Simulation summary

Calculations on 4H-silicon carbide [P63mc, hexagonal] with GFN1-xTB (tight binding) yield an E − E(P3m1) of 2.33 meV atom⁻¹.